Simulation summary

| Compound | Space group | Case | Method | Remark | Result |
|---|---|---|---|---|---|
| HfPt3Se4Te4 | P3m1, trigonal | sheet, 2-layer slab | r2SCAN+D3(BJ) | doubtful | electron affinity 5.47 eV |
| tetragonal zirconium oxide sulfide | P4/nmm, tetragonal | neutral H interstitial, 48-atom supercell, elemental reference states | DFT (PBEsol) | doubtful: it includes the strain energy of another functional's geometry | formation energy 1.72 eV |
| ordered MgZnSi0.5Ge0.5O4 | Cm, monoclinic | - | r2SCAN meta-GGA | - | electron effective mass 0.36 m_e |
| (11-20) ordered AlP0.5Sb0.5 surface | R3m, rhombohedral | 16.6 Å slab | DFT (PBE) | - | ionization potential 4.73 eV |